First-principles data

Formula & Space group & Case & Theory & Remark & Result \\
\hline
GdCuS2 & P2_1/c & - & DFT (PBEsol) & - & maximum local spin moment 6.912 μB \\
Sc2PdCu & Fm-3m & neutral point defect V_Cu, 32-atom simulation cell, with respect to the elemental phases & HSE06 hybrid DFT & doubtful: it includes the strain energy of another functional's geometry & defect formation energy 0.99 eV \\
Hf2AuN & P6_3/mmc & point defect Ag_Au, site fraction 1/8 & PET-OMAD-S (machine-learned potential) & - & substitution energy E_sub 0.90 eV \\
Au2Ag12In5 & - & (100)-oriented slab, film thickness ~13 Å, plane indexed on the ordered lattice, Sn replacing the outermost In atoms & HSE06 hybrid DFT & - & calculated E_gap 0.00 eV \\